First-principles data

Q: What does PBEsol give for the neutral cadmium self-interstitial in Cd4Te3Se (P-43m) (32-atom simulation cell)?
A: The maximum host-atom displacement Δr_max is 0.144 angstrom.

Task: estimate the r²SCAN+D3(BJ) result for In2Ga2P2SbAs (Pm) (remark: doubtful: it includes the strain energy of another functional's geometry).
Answer: E_mix (ref. InGaPSb and InGaPAs, both Pmc21) 12.25 meV atom⁻¹